r2SCAN meta-GGA predicts that MgPbS2 (#12) has an atomic volume of 22.1 Å3/atom.